Computed values

With r²SCAN, we obtain for NaZnVO₄ (space group I-4) a formation energy per atom of -2.23 eV atom⁻¹. With at 0 K, r²SCAN, we obtain for NaHTe (space group R3m) a largest clamped electro-optic coefficient of 3.16 pm/V, a max. n³r^S of 26.4 pm/V and a constant-strain n³r normalised by the permittivity along the field for the most favourable direction of 3.31 pm/V.